DFT results

Q: What does r²SCAN+rVV10 give for SO$_{2}$Cl$_{2}$ on hydroxylated α-cristobalite SiO$_{2}$(101) with 4.9 Q3 silanols per nm² (non-dissociative adsorption, θ = 0.61 nm⁻²)?
A: The adsorption-induced deformation energy of the surface is 0.10 eV, the energy cost of distorting the adsorbate from its free geometry to its adsorbed geometry is 0.02 eV, the adsorbate-surface interaction energy relative to the deformed fragments is -0.60 eV, the E$_{ads}$,nl (nonlocal dispersion part of the adsorption energy) is -0.25 eV, the adsorption ΔZPE is 0.02 eV and the highest adsorbate harmonic frequency is 1420 1/cm.